Calculated properties

BN in P63mc, wurtzite structure, in shear on (10-10) along [-12-10], other stresses relaxed | r2SCAN meta-GGA | min. B-N distance at max. stress (neighbors defined at zero strain): 1.48 Å | largest separation of initially neighbouring boron and nitrogen atoms at the highest stress reached: 1.75 Å